Simulation summary

compound & space group & system & functional & remark & surface formation energy [J/m²] \\
\hline
Mn7Fe & Im-3m & (100) surface & DFT (r2SCAN) & - & 1.69 \\
(110) orthorhombic TaNb$_{12}$Al$_{3}$ surface & Pmmm & - & DFT (r2SCAN) & - & 2.51 \\
Ag2MnGeTe4 & I-42m & (001) surface & DFT (r2SCAN) & may be polar & 0.51 \\
Tl2HfSeS2 & P21/m & (100) surface & r2SCAN+rVV10 & - & 0.30 \\